First-principles data

HSE06 predicts that cubic Ti-Ga compound TiGa₇ (space group #225) ((001) plane strained biaxially by -1%) has a volume of 16.7 Å³/atom.

PBEsol gives cubic Ru-Ga compound Ru₃Ga (space group #221) a bulk modulus of 269 GPa.

PBEsol+DMFT gives tetragonal NbTaSr₂N₂O₄ (space group #103) a largest lasting moment of a d shell in the paramagnet of 0.000 μB and a largest instantaneous moment of a d shell of 1.458 μB.

MACE-MPA-0 (machine-learned potential) gives rhombohedral ordered Si₂.₅Ge₁.₅C (space group #160) (+4.5% shear deformation between [112̄0] and [11̄00]) an energy relative to the unstrained cell of 2.492 meV/atom and a shear stress of 1.064 GPa.

HSE06+D3(BJ) predicts that triclinic C₉H₄Cl₃IO (space group #2) (under 6 GPa) has a calculated smallest direct gap of 4.114 eV and a hole mass (harmonic mean over directions) of 1.915 m_e.

HSE06 predicts that PbAg2GeO4 (space group I222) (at 4 GPa) has a calculated smallest direct gap of 2.568 eV and a hole mass (harmonic mean over directions) of 0.847 m_e.

HSE06 gives cubic U-Pt-Cu compound UPtCu₄ (space group #216) a formation energy of -0.17 eV/atom.

r²SCAN predicts that tetragonal barium bismuth selenide (Ba₆Bi₃Se₂) (space group #139) has a calculated band gap of 0.00 eV.

LAK predicts that tetragonal La-Ag-Ga compound LaAg₂Ga₂ (space group #139) (remark: doubtful: it includes the strain energy of another functional's geometry) has a formation energy of -0.37 eV/atom.

r²SCAN predicts that trigonal Ir-Ga-Sn compound Ir₂Ga₂Sn (space group #164) has a density of states within about 0.2 eV of the Fermi level of 0.456 states/eV per atom, a shear modulus (Hill average) of 47.74 GPa, a Young's modulus (Hill average) of 130.9 GPa, an elastic constant C11 of 234.1 GPa, an elastic constant C12 of 118.8 GPa and an elastic constant C13 of 137.8 GPa.

HSE06 gives monoclinic AuAgK₂Rb₂As₂ (space group #6) (at the lattice parameters of Rb₂K₂AgAuP₂) a mean distance to the nearest neighbour of 2.965 Å and a mean distance from the As site to its 2 nearest neighbours of 2.510 Å.

HSEsol predicts that monoclinic hafnium zirconium titanium nitride (HfZr₂TiN₄) (space group #5) has a density of states within about 0.4 eV of the Fermi level of 0.294 states/eV per atom.

r²SCAN gives Cu5AgP (space group P4/mmm) (+4.5% shear strain between [110] and [001]) a reflectance at 589 nm of 57.96 %, a refractive index at 589 nm of 2.232, an extinction coefficient at 589 nm of 3.285, a refractive index at 193 nm of 1.269 and an extinction coefficient at 193 nm of 1.653.

r²SCAN predicts that orthorhombic Ti₂Hf₄SiGe₃ (space group #38) (under uniaxial strain of +2.4% in the [100] direction) has a density of states within about 0.2 eV of the Fermi level of 0.774 states/eV per atom, an energy relative to the unstrained cell of 5.861 meV/atom and a uniaxial stress, positive in tension of 4.246 GPa.

rMS-RPBEl predicts that Y5SiS4 (space group I4/m) (remark: doubtful: it includes the strain energy of another functional's geometry) has a formation energy of -1.78 eV/atom.

r²SCAN gives orthorhombic CdAu₂GeS₄ (space group #31) a longest distance from Cd to its first shell of neighbours of 2.977 Å.